## CaV<sub>3</sub>O<sub>8</sub> [#12]
r2SCAN+U results
formation energy: -2.62 eV atom⁻¹

## NaHg<sub>2</sub>AcF<sub>8</sub> [#10]
DFT (r2SCAN) results
volume per atom: 15.5 Å³/atom

## ZnMnF<sub>4</sub> [#15]
r2SCAN+U results
per-atom electron population of the occupied Zn(3d) states: 10
barycentre of the filled part of the Zn 3d band referenced to the valence band edge E<sub>v</sub>: -4.37 eV
per-atom electron population of the occupied Mn(3d) states: 5.1
barycentre of the filled part of the Mn 3d band referenced to the valence band edge E<sub>v</sub>: -1.74 eV
per-atom electron population of the occupied F(2p) states: 5.8
barycentre of the filled part of the F 2p band referenced to the valence band edge E<sub>v</sub>: -4.13 eV

## CaLa2Te4 [I-42d]
r2SCAN+rVV10 shifted to the HSE06 gap results
calculated energy difference ΔE (absorption onset minus band gap): 0.23 eV
direct-transition absorption onset at α = 10 × 10⁴ cm⁻¹: 2.44 eV
α<sub>dir</sub>(589 nm): 1.4 per μm
η<sub>max</sub> of an ideal 0.5 μm thick solar cell (direct transitions only): 19.7 %

## IrCu<sub>2</sub>Zn [#123]
DFT (r2SCAN) results
orbital-resolved DOS at E<sub>F</sub> for Ir 5d (eV⁻¹ per Ir atom): 1.03
orbital-resolved DOS at E<sub>F</sub> for Cu 3d (eV⁻¹ per Cu atom): 0.19
orbital-resolved DOS at E<sub>F</sub> for Zn 3d (eV⁻¹ per Zn atom): 0.013

## Cu<sub>6</sub>TiVSe<sub>8</sub> [#115]
DFT (r2SCAN) results
volume per atom: 22.2 Å³/atom

## Sc<sub>2</sub>CuGa<sub>3</sub> [#69]
DFT (r2SCAN) results
average atomic basin volume of scandium from Bader analysis: 11.7 Å3
average atomic basin volume of copper from Bader analysis: 17.6 Å3
average atomic basin volume of gallium from Bader analysis: 20.4 Å3

## SrRhCuAs2 [I-4m2]
DFT (r2SCAN) results
average Sr Bader charge: 1.43 e
average Rh Bader charge: -0.40 e
average Cu Bader charge: 0.18 e
average As Bader charge: -0.60 e

## NaMn(CN)<sub>3</sub> [#148]
DFT (r2SCAN) results
average atomic basin volume of sodium from Bader analysis: 9.3 Å3
average atomic basin volume of manganese from Bader analysis: 8.9 Å3
average atomic basin volume of carbon from Bader analysis: 11.3 Å3
average atomic basin volume of nitrogen from Bader analysis: 20.1 Å3

## C<sub>9</sub>H<sub>14</sub>Br<sub>4</sub> [#2]
r2SCAN+rVV10 results
average C Bader charge: 0.02 e
average H Bader charge: 0.02 e
average Br Bader charge: -0.10 e

## Y2NiSi [Amm2]
DFT (r2SCAN) results
average Y Bader charge: 1.57 e
average Ni Bader charge: -1.49 e
average Si Bader charge: -1.65 e

## Li2C5O5·2H2O [C2/c]
r2SCAN+rVV10 results
C46: 2.0 GPa

## La<sub>2</sub>CuGe<sub>6</sub> [#38]
DFT (r2SCAN) results
average atomic basin volume of lanthanum from Bader analysis: 22.1 Å3
average atomic basin volume of copper from Bader analysis: 14.2 Å3
average atomic basin volume of germanium from Bader analysis: 22.5 Å3

## Ni<sub>4</sub>PdCu<sub>4</sub> [#139]
DFT (r2SCAN) results
magnitude of C<sub>Q</sub>(Pd): 6.35 MHz
Pd NQR frequency ν<sub>NQR</sub> (highest line): 1.72 MHz
copper electric field gradient (V<sub>zz</sub>): 1.23 ×10²¹ V/m²
asymmetry parameter of the electric field gradient at Cu: 0.14
magnitude of C<sub>Q</sub>(Cu): 6.55 MHz
Cu NQR frequency ν<sub>NQR</sub> (highest line): 3.28 MHz

## LiCaTa<sub>2</sub>O<sub>6</sub>F [#74]
DFT (r2SCAN) results
formation energy: -3.23 eV atom⁻¹

## Zr3Ni3PdAs4 [Pm]
DFT (r2SCAN) results
remark: metallic, and in good metals electrons carry most of the heat
bulk modulus divided by modulus of rigidity: 2.16
longitudinal sound velocity: 5.40 km/s
shear-wave speed c<sub>s</sub>: 2.89 km/s
mean acoustic wave velocity: 3.23 km/s
Debye temperature θ<sub>D</sub>: 377 K
theoretical minimum κ<sub>L</sub>: 0.96 W/m·K